[r2SCAN] ordered Sr0.5Ca0.5Br2 (space group Cmmm): ε(0) = 7
[r²SCAN+rVV10] BaNiZnF6 (space group P312): maximum local spin moment = 1.758 Bohr magnetons